First-principles data

Crystal & Symmetry & Functional & Remark & Result \\
\hline
CaHgBr2 & R-3m & DFT-PBEsol & - & harmonic mean of the directional hole effective masses 1.715 m₀; VRH shear modulus G 4.51 GPa; VRH Young's modulus 11.44 GPa; c$_{11}$ 23.82 GPa; c$_{12}$ 5.84 GPa \\
Cs2Na3LiAs2 & Pm & WC & doubtful: the gap is so narrow that the bands may be inverted & harmonic mean of the directional hole effective masses 0.924 m₀ \\
MgCdSeTe & I212121 & DFT (r2SCAN) & - & harmonic mean of the directional hole effective masses 0.384 m₀; VRH shear modulus G 15.04 GPa; VRH Young's modulus 40.54 GPa; VRH Poisson's ratio 0.347; longitudinal sound velocity v$_{l}$ (polycrystalline) 3.731 km/s \\
NaGaSe$_{2}$ & No. 164 & BEEF-vdW & - & harmonic mean of the directional hole effective masses 0.489 m₀; VRH shear modulus G 18.54 GPa; VRH Young's modulus 48.56 GPa; c$_{11}$ 81.88 GPa; c$_{12}$ 37.19 GPa \\
CaS$_{2}$ & No. 63 & DFT (r2SCAN) & - & harmonic mean of the directional hole effective masses 0.562 m₀ \\
Li2HgSiTe4 & I-42m & DFT-PBEsol & doubtful & harmonic mean of the directional hole effective masses 0.306 m₀ \\
CsKPb$_{2}$O$_{3}$ & No. 5 & vdW-DF3-opt2 & - & harmonic mean of the directional hole effective masses 0.366 m₀; mixing enthalpy with respect to I213 K$_{2}$Pb$_{2}$O$_{3}$ and I213 Cs$_{2}$Pb$_{2}$O$_{3}$ 16.64 meV per atom \\
CoIr$_{3}$Sb$_{4}$Te$_{4}$ & No. 146 & vdW-DF3-opt1 & - & harmonic mean of the directional hole effective masses 0.279 m₀; mixing enthalpy with respect to P213 IrSbTe and P213 CoSbTe 6.600 meV per atom \\
CuHg$_{2}$GaTe$_{4}$ & No. 121 & TASK & - & harmonic mean of the directional hole effective masses 0.097 m₀ \\
PbB$_{2}$HfSe$_{6}$ & No. 148 & r2SCAN+rVV10 & - & harmonic mean of the directional hole effective masses 0.514 m₀ \\
Sb$_{2}$S$_{2}$Te & No. 160 & vdW-DF2 & doubtful & harmonic mean of the directional hole effective masses 0.413 m₀ \\
MgWSe$_{4}$ & No. 15 & DFT (r2SCAN) & doubtful: the gap is so narrow that the bands may be inverted & harmonic mean of the directional hole effective masses 0.255 m₀ \\